Simulation summary

crystal, case, theory, remark, site-projected s spin magnetisation (PAW sphere) [electrons], spin-up minus spin-down p occupancy of the atom's PAW sphere [electrons], spin-up minus spin-down d occupation in the atom's PAW sphere [electrons]
amorphous InGaZnO4 of low density (5.24 g/cm³), "In atom (neighbours O at 2.05, 2.11, 2.14, 2.16 and 2.48 Å; nearest metal Ga at 3.05 Å; 6.65 Å from the defect) at an O vacancy holding one H (charge 0; as H on metal; the missing O was bonded to 1 In, 1 Ga and 1 Zn; nearest metals Zn at 1.9 Å, In at 2.3 Å, Ga at 3.2 Å, In at 3.7 Å and In at 3.8 Å)", DFT-r2SCAN, a learned potential made the glass; it may ionize in a larger cell; this form is never the stable one in HSE06, 0.019, 0.003, 0.000